Simulation summary

rev-vdW-DF2 predicts that the bond scission of adsorbed CH2CO that gives CH2C* and O* on cobalt (0001) (remark: this method missed its lab check) has a forward barrier Ea,fwd, referenced to the adsorbed reactant of 0.83 eV and a TS energy vs. gas-phase reactant of -0.61 eV.
r2SCAN+rVV10//rev-vdW-DF2 gives dissociation of adsorbed AlHCl2 into AlCl2* and H* on Al-terminated RuAl(100) (remark: the same calculation in rev-vdW-DF2 missed its lab check) a forward barrier Ea,fwd, referenced to the adsorbed reactant of 1.37 eV and a TS energy vs. gas-phase reactant of -1.38 eV.